crystal; space group; functional; volume [Å³ per atom]
Fe2Co5Ni; P4/mmm; PET-OMat-S (machine-learned potential); 11.1